Calculated properties

monoclinic HfO2, Cu interstitial defect (Cu_i), overall spin moment 1 μB when the defect charge is +2, 0 μB when it is +1 by r2SCAN + one-dimensional multiphonon theory with HSE06 coupling (remark: one vibration describes it poorly; the host also self-traps holes; depends on where the coupling is taken; such values missed their lab check badly, and real capture can be far faster) => direct multiphonon capture cross-section at 300 K (hole capture at charge +1) 2.1e-17 cm²